PBE run on HfTiSi2C4 (P3m1) finished: volume = 12.6 Å³ per atom
r2SCAN run on MgCdZn2O4 (Amm2), +1.6% uniaxial strain along [010], other dimensions held finished: hole mass (harmonic mean over directions) = 0.666 m_e